First-principles data

When Si28Te72 glass (at.%) is calculated with r2SCAN+rVV10 (remark: a learned potential made the glass), the density is 4.546 g/cm³, the Young's modulus is 15.3 GPa, the mean coordination is 2.57 and the formation energy is 0.0227 eV/atom.

When Si0.65B0.35O0.73N0.73 glass is calculated with r2SCAN+rVV10 (remark: a learned potential made the glass), the density is 2.421 g/cm³, the Young's modulus is 121 GPa, the mean coordination of the cations is 3.63, the mean bond length is 1.617 Å and the formation energy is -1.81 eV/atom.

When Hf0.62Al0.38O1.27N0.36 glass is calculated with r2SCAN+rVV10 (remark: a learned potential made the glass), the density is 7.693 g/cm³, the Young's modulus is 163 GPa, the mean coordination of the cations is 5.43, the mean bond length is 2.027 Å and the formation energy is -3.07 eV/atom.

We ran r2SCAN+rVV10 on (La2O3)0.333(HfO2)0.373(PbO)0.293 glass (remark: a learned potential made the glass) and found that its density is 7.499 g/cm³, its Young's modulus is 78.0 GPa, its mean coordination of the cations is 5.85, its mean bond length is 2.340 Å and its formation energy is -3.27 eV/atom.